Crystal; Symmetry; Functional; Remark; ΔE_f [eV atom⁻¹]; measured
Hf-Sn compound Hf8Sn; No. 139; DFT (PBEsol); -; -0.13; -
MgAg2SiS4; No. 121; MACE-MPA-0+D3(BJ) (machine-learned potential); -; -0.70; -
Sr3Pd4Bi2Sb2; P-3m1; hybrid DFT (HSE06); -; -0.85; -
MgHf4InN2; P-6m2; hybrid DFT (HSE06); doubtful: it includes the strain energy of another functional's geometry; -0.99; -
KGeH3; No. 11; PET-OMat-S+D3(BJ) (machine-learned potential); -; -0.18; -
Ta-Al compound TaAl; No. 141; r2SCAN+SOC; doubtful: it includes the strain energy of another functional's geometry; -0.23; TaAl (phase not stated): formation enthalpy -19.2 kcal/mol (298 K)
V3Ga2N (vanadium gallium nitride); No. 213; hybrid DFT (HSE06); -; -0.69; -
Ti2NbSi6 (titanium niobium silicide); No. 21; DFT (r2SCAN); -; -0.53; -